Calculations on the GaAsSb (Sb fraction 0.5625)–Al₀.₆₂₅Ga₀.₃₇₅As₀.₅Sb₀.₅ heterointerface grown on InP(001) with HSE06 + SOC yield a conduction band offset (Al₀.₆₂₅Ga₀.₃₇₅As₀.₅Sb₀.₅ relative to GaAs₀.₄₃₇₅Sb₀.₅₆₂₅) of 0.505 eV, a valence band offset (GaAs₀.₄₃₇₅Sb₀.₅₆₂₅ relative to Al₀.₆₂₅Ga₀.₃₇₅As₀.₅Sb₀.₅) of 0.360 eV, a calculated E_g(GaAs₀.₄₃₇₅Sb₀.₅₆₂₅) of 0.693 eV and a calculated E_g(Al₀.₆₂₅Ga₀.₃₇₅As₀.₅Sb₀.₅) of 1.56 eV. Calculations on In0.5Ga0.5Sb/In0.0625Al0.1875Ga0.75Sb on In0.25Al0.75Sb(001) with HSE06 + SOC yield a conduction band offset (In₀.₀₆₂₅Al₀.₁₈₇₅Ga₀.₇₅Sb relative to In₀.₅Ga₀.₅Sb) of 0.167 eV, a valence band offset (In₀.₅Ga₀.₅Sb relative to In₀.₀₆₂₅Al₀.₁₈₇₅Ga₀.₇₅Sb) of 0.0677 eV, a calculated E_g(In₀.₅Ga₀.₅Sb) of 0.271 eV and a calculated E_g(In₀.₀₆₂₅Al₀.₁₈₇₅Ga₀.₇₅Sb) of 0.506 eV.